Simulation summary

transition-state theory on r2SCAN+rVV10 (no better than guessing on published processes) predicts that the initial uptake of bis(ethylcyclopentadienyl)ruthenium with no inhibitor on adsorbate-free W(110) against model SiOCH (methylated a-SiO₂, 2.8 Si-bound CH₃ and 1.4 OH per square nanometre) (precursor at 10 Pa) (remark: this method missed its lab check on sticking probabilities; first steps on ideal surfaces, not a film's selectivity; one patch of a glass that a learned potential made; the limits are for a further step that takes 1 s or no time; the slab may have a lower form; this approach missed its lab check on selectivity; uptake on SiOCH may be too high; uptake on W(110) may be too high) has a lower bound on log10(r_uptake on W(110) / r_uptake on SiOCH) at 150 °C of 18.8 and an upper limit of the common logarithm of the uptake rate on W(110) divided by that on SiOCH, 150 °C of 22.8.